[transition-state theory on ωB97M-V//r2SCAN+rVV10] a-SiO₂ with an OH site density of 4.1 sites/nm², MoO2Cl2 adsorbed on a full inhibitor layer of pinacolborane (bound by HBpin + H* → BC6H12O2* + H2; 2.8 per nm²), 1.45 nm² supercell, gas pressure 10 Pa (remark: not checked against measurements; one patch of a glass that a learned potential made; the reference layer relaxed to a lower form; the slab has a lower form; with estimated vibrations): log10 of the equilibrium site occupancy (fraction of sites) by the intact molecule at 400 °C, neglecting reactions = -9.5